DFT results

r²SCAN predicts that the (113) face of Pd5MgTe (#123) has a work function φ of 4.67 eV.
r2SCAN+rVV10 gives the (01-18) surface of Sc4Sb3S (R-3m) a work function φ of 3.84 eV.